| compound | symmetry | case | functional | result |
|---|---|---|---|---|
| Au2CoGaF7 | #74 | - | PBE+U | cell parameter a 7.680 Å; unit-cell parameter b 10.79 Å; cell length c 7.529 Å |
| GaScAl2O6 | R3 | -1% biaxial strain in the (0001) plane | DFT (PBEsol) | cell parameter a 4.929 Å; cell length c 13.34 Å; ρ_calc 4.697 g/cm^3; avg. NN distance rNN 1.889 Å; shortest Al nearest-neighbour distance 1.857 Å; largest Al–ligand distance in the first coordination shell 1.972 Å |
| PbAlS2F | P4/mmm | - | DFT (PBEsol) | cell parameter a 4.786 Å; cell length c 3.752 Å; ρ_calc 6.130 g/cm^3; avg. NN distance rNN 2.316 Å |
| Pd3AuSn2 | #164 | uniaxially strained by -2% along [1-100] | DFT (PBEsol) | cell parameter a 4.492 Å; cell length c 5.727 Å; ρ_calc 12.31 g/cm^3; avg. NN distance rNN 2.704 Å; shortest Sn nearest-neighbour distance 2.632 Å; largest Sn–ligand distance in the first coordination shell 3.135 Å |